{"formula": "AgZn2GaO4", "sg": "#40", "xc": "r²SCAN", "remark": "doubtful: the gap is so narrow that the bands may be inverted", "CBM effective mass [m0]": 0.12}